Computed values

The point defect P_C in Ti2GaC MAX phase (#194) (1 in 8) was studied in r²SCAN+D3(BJ), where its substitutional energy equals 1.2 eV. The point defect Ga_Hg (site 3 of 4) in trigonal Cd1 Hg2 Te3 (#156) (1 in 12) was studied in HSE06 (remark: doubtful), where its substitutional energy equals 0.4 eV. The point defect Na_Li (3-fold site) in rhombohedral Li2 O6 Te1 Ti1 (#146) (1 in 8) was studied in r2SCAN, where its substitutional energy equals 0.9 eV. Within MS-B86bl, Au substituting for Mg in wolframite-type MgMoO4 (P2/c) (1 in 4) (remark: doubtful: it includes the strain energy of another functional's geometry) is found to have a substitutional energy of 7.6 eV. The point defect Rb_Ba in tetragonal Al1 Ba1 Pd1 Si2 (#119) (1 in 5) was studied in r2SCAN, where its substitutional energy equals 2.1 eV. Li substituting for W in WP2 (Cmc21) (1 in 12) was studied in N12 (remark: doubtful: it includes the strain energy of another functional's geometry), where its substitutional energy equals 2.4 eV. Br substituting for Te in Ga4TeSe3 (Pmn21) (1 in 4) was studied in MACE-MPA-0+D3(BJ) (machine-learned potential), where its substitutional energy equals -0.6 eV. The point defect Ta_Co in α-Co (#194) (1 in 36) was studied in PBEsol, where its substitutional energy equals -0.2 eV. S substituting for Se (site 2 of 2) in InAlSe2 (Cc) (1 in 16) was studied in HSE06 (remark: doubtful: it includes the strain energy of another functional's geometry), where its substitutional energy equals -0.2 eV. Within r²SCAN+SOC, the point defect W_Ta (site 4 of 4) in trigonal C3 Cr2 Ta4 (#156) (1 in 16) (remark: doubtful: it includes the strain energy of another functional's geometry) is found to have a substitutional energy of 0.8 eV. Within PBEsol, the point defect P_Te in tetragonal Cu4 Te4 Ti1 (#121) (1 in 16) is found to have a substitutional energy of 0.5 eV. The point defect Y_La (12-fold site) in tetragonal La1 Mg1 Sn2 (#121) (1 in 8) was studied in vdW-DF2 (remark: doubtful: it includes the strain energy of another functional's geometry), where its substitutional energy equals 0.3 eV. Within vdW-DF-cx, P substituting for Se (site 2 of 2) in Sc4BiAsSe2 (P2/m) (1 in 8) (remark: doubtful: it includes the strain energy of another functional's geometry) is found to have a substitutional energy of -0.1 eV. Within r²SCAN+D4+SOC, Cd substituting for Hg in AgHg2GaTe4 (I-42m) (1 in 8) (remark: doubtful: it includes the strain energy of another functional's geometry) is found to have a substitutional energy of -0.6 eV. The point defect Au_Hg (site 3 of 3) in triclinic Cd2 Hg3 Te7 Zn2 (#1) (1 in 6) was studied in BEEF-vdW (remark: doubtful: it includes the strain energy of another functional's geometry), where its substitutional energy equals 0.5 eV. The point defect Au_Pd (13-fold site) in triclinic As2 Pd8 Sn1 (#2) (1 in 24) was studied in HSE06 (remark: doubtful: it includes the strain energy of another functional's geometry), where its substitutional energy equals 0.6 eV. Within HSE06, F substituting for O (site 2 of 2) in NaHgPO4 (Cmcm) (1 in 16) (remark: doubtful: it includes the strain energy of another functional's geometry) is found to have a substitutional energy of 0.4 eV. Within r2SCAN, the point defect Cl_B in tetragonal Cr2B (1 in 8) is found to have a substitutional energy of 4.5 eV. Within r2SCAN, the point defect Au_Pd in orthorhombic Pd1 Sc1 Y1 (#62) (1 in 8) is found to have a substitutional energy of -0.2 eV. Within PBEsol, the point defect Ge_Si in tetragonal Au2 Si2 Y1 (#139) (1 in 10) is found to have a substitutional energy of 0.3 eV. The point defect Pt_Rh in tetragonal Ir4 Nb5 Rh1 (#123) (1 in 4) was studied in r²SCAN+SOC (remark: doubtful: it includes the strain energy of another functional's geometry), where its substitutional energy equals -0.6 eV. Within rev-vdW-DF2, the point defect Zn_Ga (site 2 of 2) in triclinic Al3 As7 Ga4 (#1) (1 in 8) (remark: doubtful: it includes the strain energy of another functional's geometry) is found to have a substitutional energy of 0.7 eV. The point defect I_Se (site 4 of 4) in monoclinic ordered Sn0.25Ge0.75Se2 (#5) (1 in 24) was studied in LDA (remark: doubtful: it includes the strain energy of another functional's geometry), where its substitutional energy equals 0.4 eV. Within MACE-MPA-0 (machine-learned potential), Si substituting for Al in YPd2Al (P63/mmc) (1 in 8) is found to have a substitutional energy of 0.2 eV. The point defect Sn_As in rhombohedral As2 Cd1 Na4 (#166) (1 in 14) was studied in PBEsol, where its substitutional energy equals 1.6 eV. The point defect Br_S (next to 2 Cr and 1 Sb) in orthorhombic Cr1 S3 Sb1 (#62) (1 in 24) was studied in r²SCAN+rVV10 (remark: doubtful: it includes the strain energy of another functional's geometry), where its substitutional energy equals 0.4 eV. Within r2SCAN, Mn substituting for Rh in CrRh2Se4 (P-1) (1 in 8) is found to have a substitutional energy of -0.8 eV. The point defect Te_S in monoclinic Ag2 Al2 S1 Se3 (#5) (1 in 4) was studied in PET-OMat-S (machine-learned potential), where its substitutional energy equals 1.0 eV. Pb substituting for Mg in SrMgAu5 (I-4m2) (1 in 4) was studied in PET-MAD-S 1.6 (machine-learned potential), where its substitutional energy equals 1.4 eV. The point defect Cu_Pd (site 1 of 7) in orthorhombic As1 Pd14 Zn1 (#38) (1 in 28) was studied in PET-OMAD-S (machine-learned potential), where its substitutional energy equals -0.2 eV. Within r²SCAN+D3(BJ), the point defect P_S (2-fold site) in a sheet of S3 Sn2 (1 in 18) is found to have a substitutional energy of 2.1 eV. The point defect Na_Ca (11-fold site) in orthorhombic Ca3 O1 Si1 (#74) (1 in 18) was studied in PBEsol+D3(BJ) (remark: doubtful: it includes the strain energy of another functional's geometry), where its substitutional energy equals 1.3 eV.